| crystal | symmetry | case | theory | remark | result |
|---|---|---|---|---|---|
| SrIn2Bi | Pmmn | (100) surface, 4.9 Å film | r2SCAN | - | density of states N(E) averaged over approximately EF ± 0.2 eV 0.382 states/eV per atom |
| tetragonal Y3ScIr4 | P4/mmm, #123 | - | vdW-DF2 | doubtful | density of states N(E) averaged over approximately EF ± 0.2 eV 0.355 states/eV per atom |
| Ta2Mo3S10 | Cm | sheet, 2 layers | HISS | - | density of states N(E) averaged over approximately EF ± 0.2 eV 0.213 states/eV per atom |
| (10-10)-oriented trigonal La3Pd6Zn2Al surface | P-3m1, #164 | 9.8 Å thick film | HSE06 | - | density of states N(E) averaged over approximately EF ± 0.2 eV 0.480 states/eV per atom |
| (010)-oriented orthorhombic NiAu5Cu6 surface | Cmmm, #65 | 17.5 Å thick film | PBEsol | - | density of states N(E) averaged over approximately EF ± 0.2 eV 0.298 states/eV per atom |
| cubic TaNi2Al | Fm-3m, #225 | - | PBEsol | - | density of states N(E) averaged over approximately EF ± 0.2 eV 0.584 states/eV per atom; mean carrier speed at the Fermi energy 3.508 10⁵ m/s |
| La3Co2Ga3 | C2/m | (010) surface, 8.7 Å film | PBEsol | - | density of states N(E) averaged over approximately EF ± 0.2 eV 0.847 states/eV per atom |
| (110)-oriented tetragonal ordered Sr0.5Ca0.5Ag surface | P4/mmm, #123 | 5.3 Å thick film | HLE17 | - | density of states N(E) averaged over approximately EF ± 0.2 eV 0.710 states/eV per atom |